Simulation summary

a cubic SnInZn(1 1 0) slab [F-43m, cubic] (18.6-Å-thick slab) was studied in PBEsol, where its surface formation energy equals 0.53 J/m^2.
Within PBEsol, B3NPAs [Cm] is found to have an electronic DOS in a window of about ±0.2 eV centered on the Fermi energy of 0.090 states/eV per atom, a modulus of rigidity (Hill average) of 107.9 GPa, a Young's modulus (Voigt–Reuss–Hill average) of 268.4 GPa, a ν_VRH of 0.244, a longitudinal sound speed in the polycrystalline material of 9.041 km/s and a vt (polycrystal) of 5.261 km/s.
Within GAM, a rhombohedral Ni2CoIrSc4(11-20) slab [R-3m, rhombohedral] (11.1-Å-thick slab) is found to have an electronic DOS in a window of about ±0.2 eV centered on the Fermi energy of 0.670 states/eV per atom.
Te_Bi in tetragonal Bi2MgO6 [P42/mnm, tetragonal] (site fraction 1/8) was studied in r2SCAN, where its ΔE_sub equals -1.14 eV.
The (11-20) surface of RbCrSe2 [P-3m1] (5.7 Å film) was studied in HSEsol, where its net spin moment equals 0.75 μB per atom.
The (010) surface of CsRbPb2Bi2 [Imm2] (7.0 Å film) was studied in PBEsol, where its IP equals 3.56 eV.
Within PET-OMAD-S (machine-learned potential), CsNaZnS2 [C2/c] is found to have a V/N of 25.7 Å^3/atom.
a rhombohedral InSbSe2(11-20) slab [R-3m, rhombohedral] (10.4-Å-thick slab) was studied in HSE06, where its theoretical Eg equals 0.00 eV.
Within r2SCAN+rVV10, Ti substituting for Zr in Zr2MoFe3 [R-3m] (1 in 12) (remark: doubtful: it includes the strain energy of another functional's geometry) is found to have a ΔE_sub of 0.22 eV.
a tetragonal CoLaSb2(1 0 0) slab [P4/nmm, tetragonal] (4.3-Å-thick slab) was studied in r2SCAN, where its net spin moment equals 0.00 μB per atom.
Within PET-MAD-S 1.6 (machine-learned potential), the (010) surface of Cd4HgS3Se2 [R3m] (8.4 Å film) is found to have a surface formation energy of 0.35 J/m^2.
a trigonal InNiRbCl6(11-20) slab [P312, trigonal] (6.3-Å-thick slab) was studied in r2SCAN+rVV10, where its conduction band minimum below the vacuum level equals 5.07 eV.
Within HSE12s, a (001)-oriented slab of Sn2Pd8Pt (slab thickness of about 12 Å, indexed in the ordered cell, Pd atoms nearest the surface replaced with Cu) is found to have a theoretical Eg of 0.00 eV.
Within r2SCAN, O substituting for F (next to 2 Cd) in Rb2MgCdF6 [P4/mmm] (1 in 18) is found to have a net spin magnetic moment per cell of 1 μ_B and a largest local spin magnetic moment μ_spin of 0.882 μ_B.
a tetragonal Ru5Nb2Ti3(1 0 1) slab [P4/mmm, tetragonal] (12.0-Å-thick slab) was studied in HISS, where its work function φ equals 3.53 eV.
Within HISS, Pd_Y^{0} in orthorhombic Ga2PdY [Cmcm, orthorhombic] (32-atom host supercell) is found to have an electronic DOS in a window of about ±0.4 eV centered on the Fermi energy of 0.342 states/eV per atom.
Within PBEsol, Rh substituting for Ti in Ti3InN [Pm-3m] (1 in 24) (remark: doubtful: the moment doesn't fit the electron count, so bands are partly filled on this k-mesh) is found to have a net spin magnetic moment per cell of 2.153 μ_B and a largest local spin magnetic moment μ_spin of 0.197 μ_B.
The (010) surface of AuAsTe [Cm] (10.0 Å film) was studied in PBEsol, where its surface formation energy equals 0.82 J/m^2.
orthorhombic NiScNO [Pmmm, orthorhombic] was studied in PBEsol+DMFT, where its largest long-lived d-shell local moment in the paramagnetic state equals 1.839 μ_B and its max. instantaneous d moment equals 1.892 μ_B.
Within HISS, the (100) surface of CaMnFeSi2 [I-4m2] (3.8 Å film) (remark: doubtful) is found to have an electronic DOS in a window of about ±0.2 eV centered on the Fermi energy of 0.277 states/eV per atom and an electron spin polarization in an energy window around EF of 33.60 %.
Within PBEsol, a tetragonal Ru2YbSi2(1 0 0) slab [I4/mmm, tetragonal] (8.3-Å-thick slab) is found to have a work function φ of 4.37 eV.
Nb substituting for Hf (8-fold site) in Hf5Sn3 [P63/mcm] (1 in 20) was studied in r2SCAN, where its ΔE_sub equals 0.09 eV.
a double perovskite CoFeLa2O6(11-20) slab [R-3, rhombohedral] (8.2-Å-thick slab) was studied in AM05, where its largest local spin magnetic moment μ_spin equals 3.462 μ_B.
Within HSE06, a (110) film of TaNiGa (about 12 Å thick, with Sn for the outermost Ga) is found to have an electronic DOS in a window of about ±0.2 eV centered on the Fermi energy of 0.522 states/eV per atom.